Computed values

## surface reaction RhCl(PF3)2(ads) + Si(ads) → Rh(PF3)2(ads) + SiCl(ads) on Rh(211) bearing 4.5 preadsorbed Si per nm², periodic surface cell of 1.78 square nanometres
harmonic transition-state theory on RPBE//rev-vdW-DF2 results
remark: a bond is so stretched that an adsorbate may be little more than its pieces; it may split as it lands; may be too fast, as any rise to the separated fragments isn't counted
base-10 logarithm of the per-site forward rate constant in s⁻¹ at 200 °C and unit coverages: 3.8
base-10 logarithm of the per-site forward rate constant in s⁻¹ at 300 °C and unit coverages: 5.4
base-10 logarithm of the per-site forward rate constant in s⁻¹ at 400 °C and unit coverages: 6.5